{"formula": "VMn2Al5", "sg": "I4/mmm", "xc": "PBEsol", "remark": "without LO-TO splitting", "highest zone-center phonon [cm-1]": 386}
{"formula": "Cs2AuH5 (100)", "sg": "I4mm", "case": "6.2 Å slab", "xc": "PBEsol", "ionization potential [eV]": 3.12}
{"formula": "Ba2YB2O6Cl", "sg": "P2_1/m", "case": "Lu_Y, sublattice concentration 1/4", "xc": "HSEsol", "calculated widest gap near the Fermi level [eV]": 5.680, "calculated gap between filled and empty levels [eV]": 5.680}
{"formula": "Ti4NbGa3 (100)", "sg": "I4/mcm", "case": "10.1 Å slab", "xc": "HSE06", "work function [eV]": 4.05}